First-principles data

| Compound | Space group | Case | Theory | Remark | Result |
|---|---|---|---|---|---|
| tetragonal rutile tin dioxide | - | point defect Tc(Sn), charge 0, spin 3/2, about D2h symmetry, nucleus: O with 1 Tc at 2.03 Å and 2 Sn at 2.07 Å, 2.03 Å from the atom with the most spin, mean of 2 alike | HSE06 | - | isotropic ¹⁷O hyperfine coupling a 1.16 MHz; axial ¹⁷O hyperfine coupling b (A∥ = a + 2b) -2.39 MHz; quadrupole coupling eQVzz/h of ¹⁷O 6.44 MHz; field-gradient asymmetry η 0.09; net spin on the atom (in its Voronoi cell) 0.070 electrons; net p spin on the atom (in its PAW sphere) 0.029 electrons |
| monoclinic hafnium oxide | P21/c | S(O)-W(Hf) pair, charge +1, spin 1/2, on the O site with 4 Hf at a mean 2.20 Å, about C1 symmetry, nucleus: O with 1 W at 1.95 Å and 2 Hf at 2.10 Å, 1.95 Å from the atom with the most spin | DD-PBE0 on HSE06 geometries | - | isotropic ¹⁷O hyperfine coupling a 0.08 MHz; axial ¹⁷O hyperfine coupling b (A∥ = a + 2b) -5.47 MHz; net spin on the atom (in its Voronoi cell) 0.035 electrons |
| rock-salt magnesium oxide | - | N(O)-Na(Mg) pair, charge 0, spin 1, about C2v symmetry, nucleus: O with 6 Mg at 2.09 to 2.15 Å, 2.92 Å from the atom with the most spin, mean of 2 alike | r2SCAN on HSE06 geometries | in a test radical the isotropic part was over 25% off the all-electron value | isotropic ¹⁷O hyperfine coupling a -5.50 MHz; axial ¹⁷O hyperfine coupling b (A∥ = a + 2b) -5.38 MHz |
| beta-gallium oxide | - | Fe(Ga)-Sn(Ga) pair, charge +1, spin 5/2, on the Ga site with 6 O at a mean 2.00 Å and the Ga site with 6 O at a mean 2.00 Å, about C1 symmetry, nucleus: O with 2 Ga at 1.84 to 1.95 Å and 1 Fe at 1.93 Å, 1.93 Å from the atom with the most spin | PBEsol on HSE06 geometries | - | isotropic ¹⁷O hyperfine coupling a -13.1 MHz; axial ¹⁷O hyperfine coupling b (A∥ = a + 2b) -2.16 MHz; quadrupole coupling eQVzz/h of ¹⁷O 3.78 MHz; net spin on the atom (in its Voronoi cell) 0.199 electrons |